DFT-HSE06 gives Cl replacing C adjacent to vanadium replacing Si in 4H-silicon carbide (4H polytype, charge +3, spin 1/2, on the quasi-cubic site of C and the quasi-cubic site of Si, about Cs symmetry, nucleus: C with 3 Si at 1.87 to 1.92 Å and 1 V at 1.88 Å, 1.88 Å from the atom with the most spin) a smallest-magnitude principal component of the carbon-13 HFC tensor of -15.5 MHz, a principal ¹³C hyperfine coupling constant of intermediate magnitude of -16.0 MHz, a principal ¹³C hyperfine coupling constant of largest magnitude of -22.7 MHz and a core spin-polarisation contribution to the ¹³C Fermi contact term of 7.01 MHz.
rev-vdW-DF2 gives SiH(CH₃)₃ on F-precovered Mo(110) (10.7 F/nm²) (supercell area of 1.12 nm²) (remark: the layer rearranges into a higher form than its reference, and a lower one may exist; the layer has a lower arrangement that the search missed) a d_min(H–Mo), adsorbate H to surface Mo of 1.91 Å, a largest C-Si bond length inside the adsorbate of 1.87 Å and an intramolecular Si–H bond length of the adsorbed species of 1.60 Å.
DD-PBE0 on HSE06 geometries predicts that the Au–S complex (Au_{Si}–S_{Si}) in silicon (Si) (charge +1, spin 1, about C3v symmetry, nucleus: Au with 3 Si at 2.40 Å and 1 S at 2.71 Å, part of the defect and with the most spin) (remark: transition-metal guests' couplings missed their lab check; the ground state is unsure; the orbital term is left out, and may be large) has a ¹⁹⁷Au isotropic hyperfine coupling constant of -39.2 MHz and a dipolar part T of the ¹⁹⁷Au hyperfine coupling (A∥ = a_iso + 2T) of -10.2 MHz.
RPBE on rescaled PBEsol geometries predicts that (0001) cleavage through a layer of substitutional Ca on Co sites in hexagonal cobalt (Co) (P6₃/mmc) (Ca areal density 4.78 nm⁻², i.e. 1 per 4 in-plane primitive cells, uncharged cell, interlayer spacing 1.98 Å at the cut) (remark: the same calculation in PBEsol missed its lab check) has a change in relaxed cleavage energy per calcium atom (energy of segregation from the crystal to the cleaved surface, negative means embrittlement) of -3.69 eV and a relative change in relaxed work of separation with respect to the pure crystal of -70.9 %.